compound; space group; method; density ρ [g/cm³]; energy relative to the most stable decomposition products [meV atom⁻¹]; E_coh per atom [eV/atom]
Ag2SnSeS2; Cc; DFT-r2SCAN; 5.16; 7; 3.20